{"formula": "monoclinic Ca3Pt4Si2", "sg": "C2/m", "case": "As_Si, 1 in 6", "xc": "MACE-MPA-0 (machine-learned potential)", "substitution energy [eV]": 0.3}
{"formula": "orthorhombic ordered In0.75Ga0.25As", "sg": "Amm2", "case": "Ge_As (site 4 of 5), 1 in 16", "xc": "LDA", "remark": "doubtful: it includes the strain energy of another functional's geometry", "substitution energy [eV]": 1.1}
{"formula": "orthorhombic WMo3CrC5", "sg": "Amm2", "case": "Co_Cr, 1 in 5", "xc": "HSE06", "density of states within about 0.4 eV of the Fermi level [states/eV per atom]": 0.178}
{"formula": "orthorhombic Pd3Ag4", "sg": "Immm", "case": "(010) slab, 5.9 Å film", "xc": "r2SCAN", "mean distance to the nearest neighbour [Å]": 2.771, "distance between the film's outermost nuclei [Å]": 4.029, "shortest distance between two atoms [Å]": 2.738}
{"formula": "hexagonal LiNbTe2", "sg": "P6_3/mmc", "case": "Nb_Te^{0}, 32-atom cell, from the pure elements", "xc": "r2SCAN", "remark": "doubtful: it includes the strain energy of another functional's geometry", "defect formation energy [eV]": 4.8}
{"formula": "LiLuS2", "sg": "R-3m", "xc": "HISS", "bulk modulus [GPa]": 55}
{"formula": "hexagonal Sr3PtAl3Sn2", "sg": "P-62m", "xc": "r2SCAN", "energy of formation [eV per atom]": -0.6}
{"formula": "trigonal Zr6PdTe2", "sg": "P31m", "case": "V_Zr^{0} (12-fold site), 27-atom cell", "xc": "r²SCAN+SOC", "density of states within about 0.4 eV of the Fermi level [states/eV per atom]": 0.722}
{"formula": "orthorhombic RbPS3", "sg": "Immm", "case": "(110) slab, 5.4 Å film", "xc": "HSE06", "calculated band gap [eV]": 3.2}
{"formula": "Sc2CuS", "case": "(110) film, about 10 Å thick (on the ordered crystal's own axes), with Y for the outermost Sc", "xc": "r2SCAN", "work function [eV]": 2.8}
{"formula": "AlB2-type MgB2", "sg": "P6/mmm", "case": "Cu substituting for Mg, 12.5% Cu", "xc": "HSE06", "density of states within about 0.4 eV of the Fermi level [states/eV per atom]": 0.173}
{"formula": "NbIrZn", "sg": "P-62m", "case": "Mg substituting for Zn, 1 in 9", "xc": "r2SCAN", "substitution energy [eV]": 0.5}